{"compound": "Mg2MnPN4", "space_group": "No. 42", "method": "DFT (PBEsol)", "density [g/cm³]": 3.595, "mean distance to the nearest neighbour [Å]": 1.800, "lattice constant a [Å]": 6.323, "lattice constant b [Å]": 6.324, "lattice constant c [Å]": 8.807, "mean distance from the Mg site to its 4 nearest neighbours [Å]": 2.056}
{"compound": "Cd2SnS2Te", "space_group": "No. 139", "method": "r2SCAN meta-GGA", "density [g/cm³]": 6.007, "mean distance to the nearest neighbour [Å]": 2.674, "lattice constant a [Å]": 4.210, "lattice constant c [Å]": 16.70, "mean distance from the Cd site to its 6 nearest neighbours [Å]": 2.904}
{"compound": "Cu2ZnO4", "space_group": "I41/amd", "method": "r2SCAN meta-GGA", "density [g/cm³]": 5.574, "mean distance to the nearest neighbour [Å]": 1.855, "lattice constant a [Å]": 5.426, "lattice constant c [Å]": 10.38, "shortest distance from Cu to another atom [Å]": 1.837}
{"compound": "SrTaBr7", "space_group": "No. 11", "method": "r2SCAN meta-GGA", "density [g/cm³]": 3.781, "mean distance to the nearest neighbour [Å]": 2.587, "lattice constant a [Å]": 8.917, "lattice constant b [Å]": 9.379, "lattice constant c [Å]": 8.951, "β of the conventional cell [°]": 103.8}
{"compound": "CaMnCl5", "space_group": "No. 15", "method": "r2SCAN meta-GGA", "density [g/cm³]": 2.494, "mean distance to the nearest neighbour [Å]": 2.398, "lattice constant a [Å]": 10.62, "lattice constant b [Å]": 7.659, "lattice constant c [Å]": 9.776, "β of the conventional cell [°]": 114.3}
{"compound": "MgPb3Se2Te2", "space_group": "No. 35", "method": "r2SCAN meta-GGA", "density [g/cm³]": 6.955, "mean distance to the nearest neighbour [Å]": 2.831, "lattice constant a [Å]": 8.906, "lattice constant b [Å]": 12.12, "lattice constant c [Å]": 4.687, "mean distance from the Pb site to its 4 nearest neighbours [Å]": 3.125}
{"compound": "Mg5HgS4Se2", "space_group": "No. 156", "method": "HSE06 hybrid DFT", "density [g/cm³]": 3.457, "mean distance to the nearest neighbour [Å]": 2.477, "lattice constant a [Å]": 4.122, "lattice constant c [Å]": 19.85, "mean distance from the Mg site to its 4 nearest neighbours [Å]": 2.498}
{"compound": "YMnCuSb2", "space_group": "No. 119", "method": "DFT (PBEsol)", "remark": "not the ground state", "density [g/cm³]": 7.235, "mean distance to the nearest neighbour [Å]": 2.736, "lattice constant a [Å]": 3.994, "lattice constant c [Å]": 12.98, "mean distance from the Sb site to its 5 nearest neighbours [Å]": 2.714}
{"compound": "AgNi3Sn3", "space_group": "Cm", "method": "r2SCAN meta-GGA", "density [g/cm³]": 8.788, "mean distance to the nearest neighbour [Å]": 2.572, "lattice constant a [Å]": 12.04, "lattice constant b [Å]": 4.025, "lattice constant c [Å]": 5.274, "β of the conventional cell [°]": 108.8}
{"compound": "W2NbS4Te2", "space_group": "No. 156", "method": "rev-vdW-DF2", "density [g/cm³]": 7.442, "mean distance to the nearest neighbour [Å]": 2.560, "lattice constant a [Å]": 3.258, "lattice constant c [Å]": 20.48, "mean distance from the Nb site to its 6 nearest neighbours [Å]": 2.809}
{"compound": "Ga2Al2BAs5", "space_group": "No. 1", "system": "P1 order with 53% unlike pairs", "method": "HSE06 hybrid DFT", "density [g/cm³]": 4.627, "mean distance to the nearest neighbour [Å]": 2.308, "lattice constant a [Å]": 6.718, "lattice constant b [Å]": 7.727, "lattice constant c [Å]": 8.767}
{"compound": "Sr2BiNbO6", "space_group": "No. 12", "method": "r2SCAN meta-GGA", "density [g/cm³]": 6.423, "mean distance to the nearest neighbour [Å]": 2.131, "lattice constant a [Å]": 10.15, "lattice constant b [Å]": 5.919, "lattice constant c [Å]": 5.982, "β of the conventional cell [°]": 124.4}